When TaVO4 (I41md) (temperature: 300, grain: 50) is calculated with Boltzmann equation in PET-OMat, on a structure that the potential relaxed and DFT didn't, the mean lattice thermal conductivity in grains of 50 nm at 300 K by the Boltzmann equation in a learned potential is 4.82 W/(m K).

We ran r2SCAN on half-Heusler VCoSb and found that its largest atomic moment is 1.56 μB, its magnetisation is 0.24 T and its size of the spin polarisation at Fermi level is 100 %. Experimentally, VCoSb (F-43m) has a saturation moment per atom of 0.06 μB (C1_b half-Heusler).

We ran r2SCAN on Mg2AlF7 (P-1) and found that its magnetic moment is 0.0 μB per atom.

We ran r2SCAN, from the Fermi surface on I2 La4 Te3 (P-3m1) and found that its mean plasma frequency in r2SCAN is 2.88 eV.

When V$_2$CH(10-14) (R-3m) is calculated with r2SCAN, the work function is 4.0 eV.

We ran r2SCAN on zinc manganese sulfide (ZnMnS$_2$) (I-42d) and found that its computed band gap is 2.8 eV.

We ran r2SCAN+rVV10 on InTeI (P3m1) and found that its computed Kane energy of the transition across the least direct gap is 2.51 eV.

We ran r2SCAN on Ruddlesden–Popper Sr$_3$Ru$_2$O$_7$ (Ccce) and found that its formation energy is -2.2 eV per atom.

When Cu2CdSiS4 (Pmc21) is calculated with Boltzmann transport with scattering in proportion to the density of states (r2SCAN's bands fitted to HSE06's, with spin-orbit coupling), the Seebeck coefficient with 10²¹ holes per cm³ at 600 K, with scattering in proportion to the density of states is 49 μV/K.

We ran r2SCAN on Cs7 Li4 O16 Ta4 Tl1(010) (P1) and found that its surface energy is 0.2 J/m².

We ran r2SCAN on bismuth tantalum sulfide (BiTa$_3$S$_6$) (P6$_3$22) and found that its shear modulus is 44 GPa and its Young's modulus is 109 GPa.

When Nb$_2$BS MAX phase is calculated with r2SCAN, the volume is 14 Å³ per atom.

When ruthenium vanadium oxide (RuVO$_4$) (P2$_1$/c) is calculated with r2SCAN, the magnetic moment is 0.1 μB per atom.

We ran r2SCAN on SrGe3Si4 (P-3m1) and found that its volume is 22 Å³ per atom.

We ran linear response in r2SCAN on L21 ScPd$_2$Al (spin-orbit: if heavy) and found that its electron-phonon coupling λ in r2SCAN, with any correction for spin-orbit coupling is 0.51.

We ran r2SCAN on ZnBeTe2 (I-42d) and found that its computed least direct gap is 2.47 eV.

We ran AMSET (on HSE06's bands) on In3As2P (I-4m2) (wavelength: 850, thickness: 1500, diameter: 30, bias: 3, gap: HSE06, bands: hse06) and found that its mobility of electrons in the photodiode is 6532.0 cm²/(V s) and its mobility of holes in the photodiode is 200.6 cm²/(V s).

We ran r2SCAN on CaSn$_4$ intermetallic (Cmcm) and found that its magnetic moment is 0.0 μB per atom.

When mercury cadmium selenide (HgCd$_3$Se$_4$) (P-43m) (temperature: 300) is calculated with PBEsol (remark: without scattering by electrons), the lattice thermal conductivity in its best direction at 300 K by the Boltzmann equation in PBEsol is 2.05 W/(m K), the mean lattice thermal conductivity with one isotope of each element at 300 K by the Boltzmann equation in PBEsol is 2.06 W/(m K), the lattice thermal conductivity along a at 300 K by the Boltzmann equation in PBEsol is 2.05 W/(m K), the lattice thermal conductivity along b at 300 K by the Boltzmann equation in PBEsol is 2.05 W/(m K) and the lattice thermal conductivity along c at 300 K by the Boltzmann equation in PBEsol is 2.05 W/(m K).

When aluminum sulfide (AlS$_2$) (P-3m1) is calculated with rev-vdW-DF2, the formation energy is -0.7 eV per atom.

When copper aluminum sulfide (CuAlS$_2$) (P-4m2) (carriers: electrons) is calculated with a thermal average over PBEsol's bands (fitted to HSE06's), the electrons' conductivity mass on HSE06's bands is 0.273 mₑ.

We ran r2SCAN on cadmium rhodium sulfide (CdRh$_2$S$_4$) (Fd-3m) and found that its formation energy is -0.7 eV per atom.

When Li2 N2 O1 U1 (P4/mmm) is calculated with HSE06, the computed band gap is 0.7 eV.

We ran HSE06 on magnesium zinc chloride (MgZnCl$_4$) (I4$_1$cd) and found that its computed band gap is 6.1 eV.

When Cu1 Sb1 Te2 (Pnma) (temperature: 600, bands: hse06, carriers: holes, doping: 19) is calculated with strained cells' levels (r2SCAN, without spin-orbit coupling), the holes' deformation potential is 1.5 eV.

We ran r2SCAN on niobium rhenium nitride (Nb$_3$Re$_2$N$_4$) (P6$_3$/mmc) and found that its bulk modulus is 359 GPa.

We ran PBEsol on ScRhSi (Pnma) and found that its bulk modulus is 161 GPa.

We ran Meep, on r2SCAN with the gap of HSE06 on anti-Ruddlesden–Popper Ca$_4$Bi$_2$O and found that its wire-grid extinction ratio at 365 nm is 31.2 dB and its wire-grid transmittance at 365 nm is 64 %.

We ran r2SCAN on the (110) facet of scandium rhodium nitride (Sc$_6$RhN$_4$) (I4/mmm) and found that its work function is 3.0 eV.

We ran r2SCAN, for one domain at 0 K on C1 Si1 (P6cc) and found that its size of the longitudinal piezoelectric coefficient d along c is 1.0 pC/N.

When potassium calcium copper antimonide (KCaCu$_2$Sb$_2$) (P-3m1) is calculated with r2SCAN+rVV10, the shear modulus is 25 GPa and the Young's modulus is 63 GPa.

We ran Boltzmann equation in r2SCAN, with Cu's mass set to 10.8 on delafossite CuAlO$_2$ (R-3m) (temperature: 300, mass of: Cu, mass: 10.8) and found that its share of the lattice thermal conductivity that is tunnelling between modes at 300 K by the Boltzmann equation in r2SCAN, with one element's mass changed is 0.29 %, its share of the heat-carrying phonons' scattering that is by four-phonon collisions at 300 K by the Boltzmann equation in r2SCAN, with one element's mass changed is 10.6 %, its free path beyond which half of the heat is carried at 300 K by the Boltzmann equation in r2SCAN, with one element's mass changed is 91.2 nm, its lattice thermal conductivity along a at 300 K by the Boltzmann equation in r2SCAN, with one element's mass changed is 57.77 W/(m K), its lattice thermal conductivity along b at 300 K by the Boltzmann equation in r2SCAN, with one element's mass changed is 57.77 W/(m K) and its lattice thermal conductivity along c at 300 K by the Boltzmann equation in r2SCAN, with one element's mass changed is 71.80 W/(m K).